Compound  Symmetry  Case  Method  Remark  Result
Sc2RuPt  P4/mmm  -  DFT-PBEsol  doubtful  Fermi-surface average of v_F 5.031 10⁵ m/s
Sr2Cu  Fm-3m, No. 225  -  rev-vdW-DF2  -  Fermi-surface average of v_F 3.597 10⁵ m/s; G_Hill 4.59 GPa; modulus of elasticity (Hill average) 12.76 GPa; elastic stiffness constant C11 45.81 GPa; elastic stiffness constant C12 6.18 GPa; elastic stiffness constant C44 0.56 GPa
ZrIr2In  P4/mmm  -  DFT (LDA)  doubtful  Fermi-surface average of v_F 5.522 10⁵ m/s
PtAg3  Pm-3m  +2% biaxial strain in the (111) plane  DFT (LDA)  doubtful  Fermi-surface average of v_F 8.957 10⁵ m/s
BaLa2Cd  P4mm, No. 99  -  DFT-PBEsol  doubtful  Fermi-surface average of v_F 2.871 10⁵ m/s
CdAg  R-3m, No. 166  -  DFT-HSE06  doubtful  Fermi-surface average of v_F 14.41 10⁵ m/s
PtAu3  C2/m, No. 12  ε_biax = +2.4% in the (001) plane, all other strains zero  DFT-r2SCAN  -  Fermi-surface average of v_F 8.175 10⁵ m/s; elastic strain energy 20.31 meV per atom; mean in-plane stress (negative in compression) 7.502 GPa
V2MoRh  Fm-3m  -  PBEsol+SOC  doubtful  Fermi-surface average of v_F 2.471 10⁵ m/s
Ru2ZrN  Cmmm, No. 65  -  rMS-RPBEl  doubtful  Fermi-surface average of v_F 3.610 10⁵ m/s
MoRu  Pmma, No. 51  -  MS-PBEl  doubtful  Fermi-surface average of v_F 3.597 10⁵ m/s
hcp Rh  -  -  DFT-PBEsol  doubtful  Fermi-surface average of v_F 3.893 10⁵ m/s
LaCu  R-3m, No. 166  -  vdW-DF2  doubtful  Fermi-surface average of v_F 2.336 10⁵ m/s
L12 LaSn3  Pm-3m, No. 221  -  SG4  -  Fermi-surface average of v_F 6.388 10⁵ m/s
BaSrCuZn  R3m, No. 160  lattice fixed to that of BaSrPtZn  r2SCAN+D3(BJ)-ATM  doubtful  Fermi-surface average of v_F 3.790 10⁵ m/s
PtNiCu2  P4/mmm, No. 123  -  DFT-HSE06  doubtful  Fermi-surface average of v_F 5.473 10⁵ m/s
Re2Al  I4/mmm, No. 139  -  BLYP  doubtful  Fermi-surface average of v_F 4.515 10⁵ m/s
Sc2AuIn  P4/mmm, No. 123  -  DFT (LDA)  doubtful  Fermi-surface average of v_F 3.122 10⁵ m/s
TaZr2  I4/mmm, No. 139  -  optB86b-vdW  doubtful  Fermi-surface average of v_F 2.738 10⁵ m/s
MgAg2Sn  P4/mmm, No. 123  -  DFT-HSE06  doubtful  Fermi-surface average of v_F 12.24 10⁵ m/s
LaScZn2  Fm-3m, No. 225  -  DFT-r2SCAN  -  Fermi-surface average of v_F 2.869 10⁵ m/s; direction-averaged Drude plasma frequency 3.750 eV; directionally averaged resistivity–mean free path product 11.93 10⁻¹⁶ Ω m²
Ti3Sn  Pm-3m, No. 221  under uniaxial strain of -0.5% in the [111] direction  DFT-r2SCAN  doubtful  Fermi-surface average of v_F 1.901 10⁵ m/s
Nb2CrRu  Fm-3m, No. 225  -  DFT-r2SCAN  doubtful  Fermi-surface average of v_F 4.048 10⁵ m/s
Pd2AuIn  P4/mmm  -  AM05  doubtful  Fermi-surface average of v_F 5.551 10⁵ m/s
BaZn3  P4/mmm, No. 123  -  MS-PBEl  doubtful  Fermi-surface average of v_F 5.197 10⁵ m/s
L12 CrPt3  Pm-3m  +1.5% biaxial strain in the (001) plane, other dimensions held  DFT-PBEsol  doubtful  Fermi-surface average of v_F 2.867 10⁵ m/s
W2IrPt  Cmmm, No. 65  -  rSCAN  doubtful  Fermi-surface average of v_F 5.022 10⁵ m/s
Ni2AuGa  P4/mmm, No. 123  -  DFT (LDA)  -  Fermi-surface average of v_F 2.294 10⁵ m/s
LuIn2Al  P4/mmm, No. 123  -  DFT-HSE06  doubtful  Fermi-surface average of v_F 5.317 10⁵ m/s
WTa2Pt  P4/mmm, No. 123  lattice fixed to that of WMo2Pt  DFT (LDA)  doubtful  Fermi-surface average of v_F 4.799 10⁵ m/s; elastic stiffness constant C11 357.1 GPa
Pd2PtSn  P4/mmm, No. 123  biaxially strained by -1.5% in the (001) plane  vdW-DF2  -  Fermi-surface average of v_F 2.046 10⁵ m/s; elastic strain energy 3.995 meV per atom; mean in-plane stress (negative in compression) -2.384 GPa
SnAs3  Pmm2  -  DFT-r2SCAN  doubtful  Fermi-surface average of v_F 6.089 10⁵ m/s
YZrLi2  Fm-3m, No. 225  lattice fixed to that of YZrZn2  DFT-PBEsol  doubtful  Fermi-surface average of v_F 2.384 10⁵ m/s